Computed values

crystal  symmetry  functional  calculated energy gap [eV]
Pb3ZrHf2O9  P4mm  HSE  3.3
Al2N6Sc3Y  Cm  GGA-PBE  2.4